Calculated properties

The complex formed by a B dopant on a Ge site and an interstitial H atom in zincblende Si0.5Ge0.5 (ordered alloy, q = -1, S = 1/2, approximately C_3v symmetry) was studied in PBEsol on HSE06 geometries (remark: this charge is never the stable one; probably depends on the cell's size), where its net spin on all the B atoms equals 0.07 electrons, its net spin on all the Ge atoms equals 0.26 electrons, its net spin on all the H atoms equals 0.05 electrons and its net spin on all the Si atoms equals 0.62 electrons.

As on Si's site next to interstitial H in alpha-quartz SiO2 in P3221 (net spin 0 μB at charge +2 and 1 μB at charge +1) was studied in r²SCAN + one-dimensional multiphonon theory with HSE06 coupling (remark: it has rearranged away from the named sites; one charge is never the lowest (negative U); the pair isn't bound at some charges; one vibration describes it poorly; other routes probably dominate; depends on where the coupling is taken; such values missed their lab check badly, and real capture can be far faster), where its direct multiphonon capture cross-section at 300 K (electron capture at charge +2) equals 1.6e-18 cm².